DFT-r2SCAN gives LiSmBi2 (P4/nmm) a minimum over directions of the r2SCAN phonon-limited resistivity ρ at room temperature of 22.69 uOhm cm, a r2SCAN electrical resistivity anisotropy ratio (max/min) of 7.61, an electrical resistivity due to phonon scattering at 77 K, calculated with Ziman's formula and the r2SCAN functional of 6.71 uOhm cm, a phonon-limited temperature coefficient of resistivity α (r2SCAN, 300 K) of 0.346 % per K, a Drude momentum relaxation time at room temperature calculated with r²SCAN of 9.1 fs and a r2SCAN plasma frequency of 4.11 eV. DFT-r2SCAN predicts that ordered Mg0.5Zn0.5O (P3m1) has a theoretical density of 4.28 g/cm3, an E_hull (compound itself excluded from the hull) of 53 meV atom⁻¹ and an atomisation energy per atom of 4.47 eV atom⁻¹. DFT-r2SCAN gives LaZrN2 (Fd-3m) a reflectance contrast between polarisations at 633 nm of 0 points, a ⟨ε2^inter⟩ (λ = 800–2500 nm) of 12.7, an average 700–1350 nm optical absorption per particle volume for a small spherical nanoparticle in water of 16.4 μm² per μm³ and an average 400–700 nm optical absorption per particle volume for a small spherical nanoparticle in water of 23.7 μm² per μm³. DFT-r2SCAN predicts that Fe2Co3Al (P4/mmm) has a total magnetic moment per atom of 1.68 Bohr magnetons per atom.